| Formula | Space group | System | lab value | Theory | Computed lowest direct bandgap [eV] |
|---|---|---|---|---|---|
| rutile SnO2 (101) surface | - | 10.7 Å thick layer | bulk SnO2 (tetragonal, P42/mnm): band gap = 3.6 eV | HSE12 | 2.745 |
| Cs5H4Br | C2/m | - | - | DFT (PBEsol) | 2.749 |
| InGaAs2 (010) surface | Pmc21 | 21.6 Å thick layer | Ga0.5In0.5As (alloy, F-43m): band gap = 0.72 eV (polycrystal, 300 K, direct, n = 5e16 to 2.5e18 cm-3, photoconductivity) | HSE06 hybrid DFT | 0.964 |
| FrRb4H5 (100) surface | Immm | 6.4 Å thick layer | - | r2SCAN meta-GGA | 2.259 |